DFT results

[r2SCAN] TaWMoP₃ (Pmm2), neutral V_{Ta} (site 1 of 2), periodic cell with 48 atoms: mean outward shift of the defect site's first shell of neighbours = -0.077 Å, largest shift of a host atom = 0.100 Å
[r2SCAN] Ba₂SrPd₉ (C2/m), neutral V_{Ba}, periodic cell with 36 atoms: mean outward shift of the defect site's first shell of neighbours = -0.064 Å, largest shift of a host atom = 0.420 Å
[r²SCAN+D3(BJ)] Hf₂Pt₂Se₅Te₃ (Pm), neutral V_{Pt} (next to 3 Se and 3 Te), periodic cell with 24 atoms: mean outward shift of the defect site's first shell of neighbours = -0.167 Å, largest shift of a host atom = 0.831 Å
[r2SCAN] Hf4VC5 (R-3m), neutral Hf vacancy (site 2 of 2), 30-atom cell: mean outward shift of the defect site's first shell of neighbours = 0.117 Å, largest shift of a host atom = 0.142 Å
[r2SCAN] Hf₃FePt₁₂ (P4/mmm), neutral V_{Hf} (site 2 of 2), periodic cell with 32 atoms: mean outward shift of the defect site's first shell of neighbours = -0.035 Å, largest shift of a host atom = 0.189 Å
[r2SCAN] In₄AlP₂As₃ (P1), neutral V_{In} (site 2 of 4), periodic cell with 30 atoms: mean outward shift of the defect site's first shell of neighbours = -0.129 Å, largest shift of a host atom = 0.256 Å
[PBEsol] In3GaP4 (I212121), neutral In vacancy (site 2 of 3), 32-atom cell: mean outward shift of the defect site's first shell of neighbours = -0.239 Å, largest shift of a host atom = 0.286 Å
[r2SCAN] VTa₂NbC₄ (R3m), neutral Vac_{V}, periodic cell with 32 atoms: mean outward shift of the defect site's first shell of neighbours = 0.051 Å, largest shift of a host atom = 0.114 Å